Calculated properties

Task: estimate the r2SCAN result for tetragonal CaRuSn$_4$ [I4/mcm].
Answer: maximum ρλ over the transport axes 64.1 ×10⁻¹⁶ Ω m²

Task: estimate the r2SCAN result for monoclinic AgS$_8$V$_4$ [C2/m].
Answer: E$_{form}$ -0.97 eV atom⁻¹

Q: What does r2SCAN shifted to the HSE06 gap give for rhombohedral AsO$_{24}$P$_6$Ta$_3$ [R3]?
A: The n(E ⊥ c) at 589 nm is 1.81 and the n (E ∥ c, λ = 589 nm) is 1.80.

Task: estimate the r2SCAN result for cubic FeGaIrV [F$\bar{4}$3m].
Answer: DOS at E$_F$ with SOC 0.38 per eV per atom

Q: What does r2SCAN give for monoclinic AgCoGaLa$_2$ [P2$_1$/m]?
A: The stiffness matrix element C$_{11}$ is 43.2 GPa, the stiffness matrix element C$_{12}$ is 40.2 GPa, the stiffness matrix element C$_{13}$ is 26.8 GPa, the stiffness matrix element C$_{22}$ is 94.3 GPa, the stiffness matrix element C$_{23}$ is 43.8 GPa and the stiffness matrix element C$_{33}$ is 59.9 GPa.

Task: estimate the r2SCAN result for tetragonal AgBa$_5$Pd$_2$ [I4/mcm] (remark: metallic, and in good metals electrons carry most of the heat).
Answer: bulk/shear modulus ratio 2.61, v$_l$ 2.40 km/s, transverse elastic wave velocity v$_t$ 1.21 km/s, mean sound velocity v$_m$ 1.35 km/s, Debye temperature 120 K and minimum lattice thermal conductivity κ$_{min}$ 0.24 W/mK

Task: estimate the r2SCAN+U result for monoclinic CaCuFeLaO$_6$ [Pc].
Answer: local magnetic moment on Cu -0.82 Bohr magnetons and local magnetic moment on Fe 3.22 Bohr magnetons

Task: estimate the r2SCAN result for orthorhombic Cu$_3$Rh$_2$Sr [Cmcm].
Answer: maximum ρλ over the transport axes 84.3 ×10⁻¹⁶ Ω m²